Task: estimate the rev-vdW-DF2 result for the CHCHCHCCHO adsorbate on Ir(111).
Answer: Bader charge on the adsorbate (net) -0.55 e, change in work function due to adsorption of one adsorbate per 1.03 nm² -1.08 eV and highest harmonic wavenumber of the adsorbate 3060 1/cm

Task: estimate the r²SCAN+rVV10 result for PMe3 adsorbed on bare Cu(111) (coverage 1.14 × 10¹⁴ cm⁻², molecular state).
Answer: Bader charge on the adsorbate (net, positive for electron loss) 0.21 e and Δφ upon adsorption -1.40 eV

Task: estimate the rev-vdW-DF2 result for Mo(H2O)(NH2) on Mo/N-terminated β-Mo2N(001).
Answer: Bader charge on the adsorbate (net) 0.03 e, change in work function due to adsorption of one adsorbate per 1.08 nm² -0.57 eV and highest harmonic wavenumber of the adsorbate 3530 1/cm

Task: estimate the r²SCAN+rVV10 result for thiophene adsorbed on fluorinated α-Al2O3(0001), with 15.3 bridging F per nm² (coverage 0.73 × 10¹⁴ cm⁻², molecular state).
Answer: Bader charge on the adsorbate (net, positive for electron loss) 0.03 e and VL shift upon adsorption 0.00 eV

Q: What does r²SCAN+rVV10 give for NH2 adsorbed on bare α-quartz SiO2(0001), closed by siloxane bridges (coverage 0.70 per nm², intact)?
A: The Bader charge on the adsorbate (net, positive for electron loss) is 0.00 e, the VL shift upon adsorption is 0.08 eV and the adsorbate magnetic moment, Hirshfeld spin analysis, magnitude is 0.97 μB.

Q: What does rev-vdW-DF2 give for the AlH adsorbate on Mo(110) (remark: some starts fell apart, so it may be short-lived)?
A: The Bader charge on the adsorbate (net) is 0.11 e, the change in work function due to adsorption of one adsorbate per 1.12 nm² is -0.22 eV and the highest harmonic wavenumber of the adsorbate is 1299 1/cm.

Q: What does r²SCAN+rVV10 give for SiMe3(OH) adsorbed on bare TiN(100) (coverage 0.86 × 10¹⁴ cm⁻², molecular state)?
A: The Bader charge on the adsorbate (net, positive for electron loss) is -0.04 e and the Δφ upon adsorption is -0.65 eV.

Task: estimate the rev-vdW-DF2 result for the CCHCHCC adsorbate on Ru(10-15).
Answer: Bader charge on the adsorbate (net) -1.31 e, change in work function due to adsorption of one adsorbate per 1.35 nm² -0.20 eV and highest harmonic wavenumber of the adsorbate 3064 1/cm